Calculated properties

compound, space group, case, method, volume per atom [Å3/atom]
Al6P5As, No. 115, external pressure of 3 GPa, DFT (PBE), 21